RuCp2 adsorbed on α-cristobalite SiO2(101) with 4.9 Cl per nm², coverage 0.61 per nm², intact by r2SCAN+rVV10 -> shortest nonbonded C···Cl distance between adsorbate C and surface Cl 3.40 Å